Computed values

HSE06-D3(BJ)//r2SCAN+rVV10 predicts that methylsilane adsorbed on unpassivated, adsorbate-free p(2x2) Si(100) with asymmetric surface dimers (1.18 nm² cell) (remark: not checked against measurements) has an adsorption energy of the intact molecule, negative when bound of -0.73 eV.
rev-vdW-DF2//r2SCAN+rVV10 predicts that (cyclopentadienyl)tris(dimethylamido)hafnium adsorbed on a full inhibitor layer of butylamine (bound by BuNH2 → C4H10N* + ½ H2; 2.5 per nm²), less one molecule per cell, on Ru (0001), bare (1.57 nm² cell) (remark: not checked against measurements) has an adsorption energy of the intact molecule, negative when bound of -1.70 eV.
r2SCAN+rVV10 predicts that MoO2Cl2 adsorbed on a full inhibitor layer of CF3COOH (bound by CF3COOH → C2O2F3* + ½ H2; 5.6 per nm²), less one molecule per cell, on clean TiN(100) (1.78 nm² cell) (remark: not checked against measurements) has an adsorption energy of the intact molecule, negative when bound of -2.10 eV.
HSE06-D3(BJ)//r2SCAN+rVV10 gives tricarbonyl(trimethylenemethane)ruthenium adsorbed on a full inhibitor layer of bis(dimethylamino)dimethylsilane (bound by SiMe2(NMe2)2 + H* → SiC4H12N* + C2H7N; 3.1 per nm²), less one molecule per cell, on a-Ta2O5 with an OH site density of 4.7 sites/nm² (1.27 nm² cell) (remark: not checked against measurements; one patch of a glass that a learned potential made; the slab has a lower form) an adsorption energy of the intact molecule, negative when bound of -0.56 eV.
optB88-vdW//r2SCAN+rVV10 gives imidazole adsorbed on Cu (111), bare (0.88 nm² cell) (remark: not checked against measurements) an adsorption energy of the intact molecule, negative when bound of -0.88 eV.
optB88-vdW//r2SCAN+rVV10 predicts that MoCl5 adsorbed on a full inhibitor layer of (tert-butyl)(dimethylamino)dimethylsilane (bound by SiMe2(tBu)(NMe2) + H* → SiC6H15* + C2H7N; 2.1 per nm²) on a-SiO2 with an OH site density of 4.1 sites/nm² (1.45 nm² cell) (remark: not checked against measurements; one patch of a glass that a learned potential made; the slab has a lower form) has an adsorption energy of the intact molecule, negative when bound of -0.95 eV.
RPBE//r2SCAN+rVV10 gives H2 adsorbed on Rh (111), bare (0.99 nm² cell) (remark: not checked against measurements; its electronic state is in doubt; r2SCAN+rVV10's magnetism here may be an artefact; the adsorbed molecule has a nearly broken bond) an adsorption energy of the intact molecule, negative when bound of -0.21 eV.
optB88-vdW//r2SCAN+rVV10 predicts that tetrakis(dimethylamido)zirconium adsorbed on a full inhibitor layer of acetylacetone (enol) (bound by Hacac → C5H7O2* + ½ H2; 2.7 per nm²) on W (110), bare (1.48 nm² cell) (remark: not checked against measurements) has an adsorption energy of the intact molecule, negative when bound of -0.94 eV.
rev-vdW-DF2//r2SCAN+rVV10 gives dicarbonyl(methylcyclopentadienyl)(nitrosyl)molybdenum adsorbed on a full inhibitor layer of bis(dimethylamino)dimethylsilane (bound by SiMe2(NMe2)2 → SiC6H17N2* + ½ H2; 2.0 per nm²) on Mo (110), bare (1.54 nm² cell) (remark: not checked against measurements) an adsorption energy of the intact molecule, negative when bound of -0.60 eV.
optB88-vdW//r2SCAN+rVV10 gives butanal adsorbed on amorphous Al2O3 with 7.2 OH per nm² (1.11 nm² cell) (remark: not checked against measurements; includes a surface proton's move; one patch of a glass that a learned potential made; the slab has a lower form) an adsorption energy of the intact molecule, negative when bound of -1.19 eV.
HSE06-D3(BJ)//r2SCAN+rVV10 gives dicarbonyl(cyclopentadienyl)(ethyl)ruthenium adsorbed on a-HfO2 with an OH site density of 6.7 sites/nm² (1.19 nm² cell) (remark: not checked against measurements; one patch of a glass that a learned potential made) an adsorption energy of the intact molecule, negative when bound of -1.26 eV.
r2SCAN+rVV10 gives bis(ethylcyclopentadienyl)ruthenium adsorbed on a full inhibitor layer of (dimethylamino)trimethylsilane (bound by SiMe3(NMe2) + H* → SiC3H9* + C2H7N; 3.4 per nm²) on a-InGaZnO4 with an OH site density of 6.9 sites/nm² (1.16 nm² cell) (remark: not checked against measurements; crowded by its periodic images; one patch of a glass that a learned potential made; the slab has a lower form) an adsorption energy of the intact molecule, negative when bound of -0.69 eV.
rev-vdW-DF2//r2SCAN+rVV10 gives HfCl4 adsorbed on a full inhibitor layer of aniline (bound by aniline → C6H6N* + H*; 2.7 per nm²) on clean NiSi(010) (Pnma setting, b the shortest axis) (1.13 nm² cell) (remark: not checked against measurements; the slab has a lower form) an adsorption energy of the intact molecule, negative when bound of -0.98 eV.
r2SCAN+rVV10 gives trimethoxy(propyl)silane adsorbed on a-TiO2 with an OH site density of 4.1 sites/nm² (1.46 nm² cell) (remark: not checked against measurements; one patch of a glass that a learned potential made) an adsorption energy of the intact molecule, negative when bound of -1.39 eV.
ωB97M-V//r2SCAN+rVV10 gives methoxo(methyl)bis(methylcyclopentadienyl)hafnium adsorbed on a full inhibitor layer of acetylacetone (enol) (bound by Hacac + NH2* → C5H7O2* + NH3; 3.4 per nm²) on amorphous Si3N4 with 4.3×10¹⁴ cm⁻² NH2 and 4.3×10¹⁴ cm⁻² NH (1.16 nm² cell) (remark: not checked against measurements; one patch of a glass that a learned potential made; the slab has a lower form) an adsorption energy of the intact molecule, negative when bound of -0.92 eV.